When tetragonal CaTiO3 in I4/mcm is calculated with r2SCAN meta-GGA, the mass per unit volume is 4.04 g/cm3, the decomposition energy ΔE_d (compound minus competing phases) is 18 meV per atom and the cohesion energy is 6.49 eV/atom. Experimentally, CaTiO3 (Pnma) has a density of 4 g/cm³.